Simulation summary

gas-phase reaction [GaMe2(OtBu)]2 → 2 GaMe2(OtBu) by ωB97M-V//PBE0-D3(BJ) (remark: not checked against measurements) → reaction enthalpy for dissociation at 298 K 204.1 kJ/mol, reaction Gibbs free energy at 298 K and 1 bar 133 kJ/mol, reaction Gibbs free energy at 500 K and 1 bar 87 kJ/mol, reaction Gibbs free energy at 700 K and 1 bar 42 kJ/mol